Calculated properties

Compound & Symmetry & System & Method & Remark & Result \\
\hline
amorphous Ta$_2$O$_5$ with 4.7 OH per 100 Å² of surface & - & reaction MoCl5 → MoCl4* + Cl* at a full inhibitor layer of acetic acid (bound by AcOH + OH* → C2H3O2* + H2O; 3.9 per nm²), surface cell area 1.27 nm² & optB88-vdW//r2SCAN+rVV10 & not checked against measurements; a lower path may exist; one patch of a glass that a learned potential made; the reference layer relaxed to a lower form; the slab has a lower form; the top may be a constrained point on the way into the layer & saddle-point energy relative to the isolated reactants -0.28 eV \\
L12 Ir$_3$Sc & Pm$\bar{3}$m, No. 221 & - & RPBE & - & unit-cell edge length a 3.9646 Å \\
reaction Al(N(CH3)2)2(Cp)* → Al(N(CH3)2)2* + (Cp)* on Al-terminated γ-TiAl(110) & - & - & RPBE//rev-vdW-DF2 & - & activation energy from the adsorbed reactant 0.18 eV; transition-state energy referenced to the vapor-phase reactant -0.58 eV \\
Al3Ti & I4/mmm & 0.2 at.% excess Al, D022 structure & r2SCAN + dilute-defect thermodynamics & this method missed its lab check on diffusion in compounds & E$_a$,eff for V_Al-mediated diffusion along [001] at 300 °C (formation + migration) 4.05 eV; E$_a$ = E$_f$ + E$_m$ for diffusion along [001] mediated by Al antisite-vacancy pairs at 300 °C, effective value 4.79 eV; c-axis effective activation energy for diffusion mediated by Al interstitials at 300 °C, E$_f$ + E$_m$ 3.55 eV; c-axis effective activation energy for diffusion mediated by Ti interstitials at 300 °C, E$_f$ + E$_m$ 6.64 eV \\
InGaZnO$_4$ in a low-density amorphous state at 4.75 g/cm³ & - & O atom (bonded to 3 In; 3.65 Å from the defect) at an O vacancy (charge +2; the missing O was bonded to 3 In; nearest metals In at 2.4 Å, In at 2.6 Å, In at 2.9 Å, Zn at 3.1 Å and In at 4.0 Å) & HSE06 on r2SCAN geometries & such values missed their lab check; a learned potential made the glass; the sign means little, as η is near 1 & ¹⁷O C_Q 4.35 MHz \\
Cu native-oxide surrogate, Cu$_2$O(100) with 5.6 bridging OH per square nanometer & - & reaction Ru(EtCp)2 → C14H17Ru* + H* (by C-H scission; Ru(EtCp)2 = bis(ethylcyclopentadienyl)ruthenium) at a full inhibitor layer of butylphosphonic acid (bound by BuPO3H2 + OH* → PC4H10O3* + H2O; 5.6 per nm²), less one molecule per cell,, surface cell area 1.43 nm² & rev-vdW-DF2//r2SCAN+rVV10 & not checked against measurements; a surface atom is drawn up, over an unknown barrier; from a constrained structure, not a true saddle; the reference layer relaxed to a lower form & saddle-point energy relative to the isolated reactants 2.92 eV; activation barrier from the adsorbed state 3.56 eV; TS energy on the inhibited surface relative to that on the uninhibited surface, each at its best site 2.22 eV \\
α-quartz silicon(IV) oxide & P3$_2$21, No. 154 & pair made of substitutional Al on the Si site and substitutional N on the O site, charge +1, spin 1/2, about C1 symmetry, nucleus: O with 2 Si at 1.59 to 1.63 Å, 2.73 Å from the atom with the most spin & PBEsol on HSE06 geometries & - & isotropic hyperfine parameter a for ¹⁷O -4.60 MHz; uniaxial hyperfine constant b of the oxygen-17 nucleus (A∥ = a + 2b) -4.92 MHz; quadrupolar coupling constant χ of oxygen-17 -5.02 MHz; net spin within the atom's Voronoi cell 0.028 electrons \\
amorphous In-Ga-Zn oxide (In:Ga:Zn = 5:1:3) & - & In atom (neighbours O at 2.14, 2.18, 2.27, 2.28, 2.31 and 2.33 Å; nearest metal In at 3.15 Å; 4.12 Å from the defect) at an O vacancy (charge +1; the missing O was bonded to 4 In; nearest metals In at 2.0 Å, In at 2.0 Å, In at 2.3 Å, In at 3.6 Å and In at 3.7 Å) & HSE06 on r2SCAN geometries & a learned potential made the glass; it may ionize in a larger cell; this form is never the stable one in HSE06 & atomic s spin population ρ$_s$ in the PAW sphere 0.004 electrons; p spin population ρ$_p$ inside the atom's PAW sphere 0.000 electrons; spin-up minus spin-down d occupation in the atom's PAW sphere 0.001 electrons \\